DFT results

At the PBEsol (partly with r2SCAN force constants) + T-matrix and Boltzmann transport level, C on the P site (CP) in zinc-blende aluminum phosphide (charge state -1, free-carrier scattering neglected, defect concentration 1 × 10²⁰ cm⁻³) (remark: the same calculation in r2SCAN missed its lab check on dopants that give free carriers; the defect's scattering is probably a little low) shows a phonon thermal conductivity at 300 K with defect-induced force-constant changes but no mass difference of 64.2 W/m·K.
According to DFT (r2SCAN), Be on Si's site next to interstitial H in 4H-SiC (P63mc) (4H polytype, charge -1, nearly C3v symmetry, local vibrational mode: the 2nd highest of 4, mostly of atoms other than the defect's H and Be, in a phonon gap) (remark: its lab check passed, but had no case like this) has a harmonic vibrational frequency of 715 1/cm.
According to DD-r2SCAN, a substitutional Ti dopant (TiSi) in silicon-I (total magnetic moment 0 μB for q = 0 and 1 μB for q = -1) (remark: from an extrapolated curve; such barriers missed their lab check, and real ones can be far lower) has a classical electron trapping barrier from configuration-coordinate potential energy curves, defect charge 0 before capture of 0.19 eV.
At the r2SCAN with HSE06 band edges level, an interstitial Mg atom (Mg_i) in hawleyite (cadmium sulfide) (Δμi = 0 for all elements, relative to the elemental phases) (remark: a lower state may be missing; not checked against measurements) shows a defect formation energy at mid-gap of -1.50 eV and a preferred defect charge q with the electron chemical potential at mid-gap of 2 e.
At the ωB97M-V with measured sublimation enthalpies level, the reaction Al(CH3CH(CH2)CH3)3(g) + 1/2 [NiCl2]2(g) → Ni(s) + Al(CH3CH(CH2)CH3)Cl2(g) + 2 CH3C(CH2)CH3(g) + H2(g) (remark: this method missed its lab check) shows a ΔHr at 298 K of -1.48 eV.
According to PBE0-D3(BJ)/SMD//B3LYP-D4, the aqueous cleavage of the Ga-P bond of Ga(OH)2(H2O)-PH2 (a cluster model of GaP) by water (4 further explicit waters, in pure water, hydrolysis) (remark: this method missed its lab check; includes the metal's uptake of water; the metal may hold too few waters) has a Gibbs energy change ΔG for forming the prereaction complex from the separated reactants at 25 °C of -19.1 kJ mol⁻¹, a Gibbs energy of the first transition state relative to the separated reactants (2 H transfers, 25 °C) of 43.9 kJ/mol, a Gibbs energy of the reaction intermediate referenced to the infinitely separated reactants (bond still intact, nothing newly coordinated to the metal except water, 25 °C) of 12.7 kJ mol⁻¹ and a Gibbs energy ΔG of the post-reactive complex relative to the reactants at infinite separation (25 °C) of -11.1 kJ mol⁻¹.
At the optB88-vdW//rev-vdW-DF2 level, the reaction SiH3Br* → SiH3* + Br* on Mo(111) (remark: not checked against measurements) shows a reaction energy at infinite separation of the adsorbed species of -2.04 eV.
According to transition-state theory on ωB97M-V//r2SCAN+rVV10, bis(ethylcyclopentadienyl)ruthenium adsorbed on a full inhibitor layer of ethanol (bound by EtOH + OH* → C2H5O* + H2O; 5.9 per nm²), less one molecule per cell, on amorphous HfO2 surface with an OH density of 6.7 nm⁻² (cell footprint 1.19 nm², gas pressure set to 10 Pa) (remark: not checked against measurements; one patch of a glass that a learned potential made; with estimated vibrations) has a lg θeq for molecular adsorption at 250 °C, with no reactions considered of -5.2.